At the RPBE//rev-vdW-DF2 level, NH2N adsorbed on Ir(111) (remark: the same calculation in rev-vdW-DF2 missed its lab check) shows a formation energy with NH3(g) and H2(g) as reference states of 1.87 eV. At the r2SCAN + T-matrix and Boltzmann transport level, substitutional Ag in diamond cubic silicon (charge state +1, free-carrier scattering neglected, defect concentration 1 × 10²⁰ cm⁻³) (remark: this method missed its lab check on dopants that give free carriers; may not be converged in the phonon mesh; rough, as its electronic state depends on the k-points; sensitive to a small gap between the defect's levels) shows a κph at T = 200 K of 51.3 W/m·K, a κph at T = 400 K of 34.4 W/m·K and a κph at T = 600 K of 26.8 W/m·K. According to CCSD(T)//PBE0-D3(BJ), the gas-phase reaction Rh(hfac)(chd) → Rh(hfac) + chd (chd: 1,3-cyclohexadiene, hfac: hexafluoroacetylacetonato) (remark: not checked against measurements; a ground state's spin is unsure) has a DH_298 (bond dissociation enthalpy) of 349.9 kJ/mol. According to PBE0-D3(BJ), the gas-phase reaction CuCp(NMe3) → CuCp + NMe3 has a length of the Cu-N bond to the dissociating ligand before dissociation of 1.961 Å, a Wiberg-Mayer bond order to the leaving group (total) of 0.32, a relaxed bond stiffness (inverse compliance) of the bond being cleaved of 147 N/m, a net Bader charge on the leaving group in the reactant of 0.11 e and an electronic dissociation energy with fragments kept at their geometries in the reactant of 161 kJ/mol. According to transition-state theory on optB88-vdW//r2SCAN+rVV10, the reaction [C5H7O2]* + Ru(tmm)(CO)3 → [C5H7O2]Ru(tmm)(CO)2* + CO (Ru(tmm)(CO)3 = tricarbonyl(trimethylenemethane)ruthenium) at a full inhibitor layer of acetylacetone (enol) (bound by Hacac → C5H7O2* + ½ H2; 2.7 per nm²), less one molecule per cell, on bare cobalt(0001) (supercell area 1.47 nm², p_gas = 10 Pa) (remark: not checked against measurements; other bonds change too; with estimated vibrations) has a common logarithm of the net per-site reaction rate in s⁻¹ at 150 °C, competition from other reactions ignored of -11.2, a common logarithm of the net per-site reaction rate in s⁻¹ at 250 °C, competition from other reactions ignored of -6.2 and a common logarithm of the net per-site reaction rate in s⁻¹ at 350 °C, competition from other reactions ignored of -2.9. According to harmonic transition-state theory on r2SCAN+rVV10//rev-vdW-DF2, the reaction (Cp)* → CHCHCHCHCH* on Ni/Si-terminated NiSi(010) (axes b < a < c) (remark: the same calculation in rev-vdW-DF2 missed its lab check on barriers; the barrier may be too low, as DFT didn't follow the whole path) has a log10 k_fwd (s⁻¹) at 200 °C of -0.2, a log10 k_fwd (s⁻¹) at 300 °C of 2.1 and a log10 k_fwd (s⁻¹) at 400 °C of 3.8. At the RPBE//rev-vdW-DF2 level, the reaction SiCl2I2* → SiCl2I* + I* on Co/Si-terminated CoSi(100) (remark: not checked against measurements; an adsorbed state has a lower form, perhaps behind a barrier) shows a reaction energy E_rxn, non-interacting separate adsorbates of -1.46 eV. According to rev-vdW-DF2, H2* on Cu(111) has a H–H bond length in the adsorbate of 0.75 Å. According to HSE06 on r2SCAN geometries, an O atom (bonded to 1 In, 1 Ga and 1 Zn at 1.83 to 2.12 Å) in amorphous oxide with a metal composition of In:Ga:Zn = 1:1:2 (defect-free quenched configuration #5) (remark: such values missed their lab check; a learned potential made the glass) has a ¹⁷O quadrupole coupling C_Q (eQV_zz/h) of 5.86 MHz. At the RPBE on rescaled rev-vdW-DF2 geometries level, As substituting for one Si atom at a depth of 0.6 Å in Si-terminated C54 TiSi2(111) (lattice parameters a < b < c) (remark: the same calculation in rev-vdW-DF2 missed its lab check on pure metals; the clean surface is partly reconstructed) shows a reaction energy of As-for-Si substitution by AsH3 gas, with 3/2 H2(g) and solid Si as by-products of -0.93 eV and an energy of the impurity at this site relative to the same kind of site 4.4 Å deep (negative means more stable here) of -0.76 eV. At the HSE06+rVV10 on r2SCAN+rVV10 geometries level, Fe adatom on free-standing graphene with a F-passivated six-atom pore (one ring missing), one F on each of the 6 rim atoms (remark: the same calculation in r2SCAN+rVV10 missed its lab check; a lower state that displaces an atom of the sheet isn't counted) shows a binding strength at the deepest site, measured from the isolated atom (positive if bound) of 0.45 eV and a ΔE at the most stable site, relative to an adatom on the defect-free sheet of -0.31 eV. At the B3LYP-D4/C-PCM level, the third transition state in the aqueous cleavage of the Si-N bond of Si(NH2)(OH)2-N(SiH3)2 (a cluster model of silicon nitride) by H3PO4 (3 further explicit waters, etchant at 1 mol/L, associative path; at this point: Si-N breaks) shows a Si–N(leaving group) distance of 2.454 Å and a magnitude of the unstable-mode frequency of 169 cm⁻¹.